First-principles data

We ran r2SCAN on r2SCAN+rVV10 geometries on a surface Mo atom (bonded to O and 10 Mo, and to C of the adsorbate; 1.1 Å below the adsorbate-free surface's top heavy atom) beside intact adsorbed CF2 on (110) surface of molybdenum with a 2×1 superstructure of oxygen in threefold hollows at half-monolayer coverage (coverage 0.89 × 10¹⁴ cm⁻²) and found that its Bader charge on Mo in the ground state is 0.64 e and its q_Bader(Mo) with the core hole (hole charge included) is 0.18 e.
When a shorted capacitor of polar (Pca21) Hf0.5Zr0.5O2 (001) between Mo(110) electrodes (8 cation planes thick, ordered alloy, bcc Mo strained to fit the film, abrupt single-domain model, polarization counted from cubic fluorite, with Ru in place of the metal of the electrode's first plane at its top interface, polarized away from the top interface) is calculated with PBEsol on r2SCAN+rVV10 geometries (remark: not checked against measurements), the out-of-plane electric field Ez inside the film (negative if antiparallel to P) is -1.9 MV/cm.
When substitutional Pb on the Al site in tetragonal Al2SbAs (P-4m2, No. 115) (alloy with an ordered atomic arrangement) is calculated with r2SCAN+rVV10 with HSE06 band edges (remark: such peaks were too low in GaN; this method missed its lab check on levels), the emission peak energy for radiative hole capture in charge state 0 is 0.79 eV.
We ran optB88-vdW//rev-vdW-DF2 on the reaction H2* + Cl* → HCl* + H* on Al/Co-terminated CoAl(110) precovered with 7.7 Cl per nm² (0.91 nm² cell) (remark: not checked against measurements; it may split as it lands) and found that its reaction energy with each species adsorbed separately is 0.37 eV.
When an N atom (in C8H24N4Ta; bonded to 2 C and Ta, and to Hf of the surface) of the adsorbed product of the step O-H* + Ta(NMe2)5 → O-Ta(NMe2)4* + HNMe2 on hydroxylated monoclinic HfO2(-111) slab carrying 2.3 terminal OH groups, 2.3 bridging OH groups and 2.3 H2O molecules per square nanometer of surface (coverage 0.76 × 10¹⁴ cm⁻²) is calculated with r2SCAN+rVV10 (remark: the product may have lower forms), the shortest N-C bond distance is 1.48 Å, the maximum bond distance r_max(N–C) is 1.49 Å, the N–Ta bond length is 2.30 Å, the N–Hf bond length to the surface is 2.36 Å and the height above the topmost non-hydrogen atom of the adsorbate-free surface is 0.5 Å.
When the band of the bend of IrH bonded to 9 Ir and Si (mixed with the Si-Cl stretch of Cl bonded to Ir and Si; the lower in wavenumber of 2 such; one mode per cell) at the reacting site before the step SiH2Cl* → SiH2* + Cl* (earlier: SiH2Cl2 dissociates at its bond to Cl) on clean Ir(111) (1.0 nm² surface cell) is calculated with rev-vdW-DF2 (remark: not checked against measurements; one H had left the Si atom beforehand, which the equation doesn't show), the IR intensity per cell with the field normal to the surface is 0.1 km/mol.
When the metathesis reaction TaH3Br2 + SiH4 → TaH4Br + SiH3Br in the gas phase is calculated with transition-state theory with Eckart tunneling on ωB97M-V//ωB97X-D3(BJ) (remark: not checked against measurements), the high-pressure-limit log₁₀(reaction efficiency per collision) at 100 °C is -15.6, the high-pressure-limit log₁₀(reaction efficiency per collision) at 200 °C is -13.2, the high-pressure-limit log₁₀(reaction efficiency per collision) at 300 °C is -11.8 and the high-pressure-limit log₁₀(reaction efficiency per collision) at 400 °C is -10.8.
We ran DD-RSH-CAM on substitutional Ir on the Ca site in alpha-calcium fluoride (remark: this charge state isn't settled) and found that its d_min(Ir–F), q = +3 is 1.96 Å, its Ir off-site displacement, q = +3 is 0.00 Å, its d_min(Ir–F), q = +2 is 1.93 Å, its Ir off-site displacement, q = +2 is 0.00 Å, its d_min(Ir–F), q = +1 is 2.00 Å and its Ir off-site displacement, q = +1 is 0.00 Å.
When Rh on As's site in As2Se3 (C2/m) (on the 4i site with 6 Se neighbours at a mean 2.68 Å, with the pure elements as reservoirs) is calculated with r2SCAN+rVV10 with HSE06 band edges (remark: not checked against measurements), the defect formation energy at mid-gap is -1.09 eV and the ground-state defect charge for EF − EV = Eg/2 is 0.00 e.
When a short-circuited TiN(111)/Hf0.5Zr0.5O2(001)/TiN(111) capacitor with a polar Pca2_1 film and Ti-terminated electrodes (8 cation planes thick, ordered alloy, rock-salt TiN strained to fit the film, abrupt single-domain model, polarization counted from cubic fluorite, with Zr in place of all the outermost cations at its top interface, polarized toward the top interface, planes counted from the interface that the polarization points away from) is calculated with r2SCAN+rVV10 (remark: not checked against measurements), the DOS at the Fermi level in cation layer 1 is 0.24 per eV per cation, the DOS at the Fermi level in cation layer 2 is 0.015 per eV per cation, the DOS at the Fermi level in cation layer 3 is 0.0023 per eV per cation, the DOS at the Fermi level in cation layer 4 is 0.00043 per eV per cation, the DOS at the Fermi level in cation layer 5 is 0.0015 per eV per cation and the DOS at the Fermi level in cation layer 6 is 0.016 per eV per cation.
We ran RPBE//r2SCAN+rVV10 on the etch step (*O)SiF3 + Cl2(g) → *OCl + SiClF3(g) (Cl2 breaking the last Si-O back bond; once the site has reacted with 3 HF) on bare α-quartz SiO2(0001) reconstructed into surface Si–O–Si bridges (cell area 1.44 nm²) (remark: not checked against measurements) and found that its pre-reaction adsorption energy (negative = favorable) is 0.08 eV, its reaction energy ΔEr (free reactants → free products) is 1.08 eV, its adsorbed product complex energy with respect to the isolated reactants is 1.17 eV and its desorption energy of the gas-phase product is -0.09 eV.
We ran ωB97M-V/C-PCM//B3LYP-D4 on the cleavage of the Si–O bond by aqueous OH⁻ in the Si(OH)F2-OSiH3 cluster model of SiO2 (with 4 extra explicit water molecules and 1 M etchant, via an associative route) (remark: this method missed its lab check; in ωB97M-V/SMD it lies below a neighboring minimum, so is no barrier from that side) and found that its relative Gibbs energy of TS2 (2 H transfers, 25 °C, separated reactants = 0) is 4.5 kJ mol⁻¹.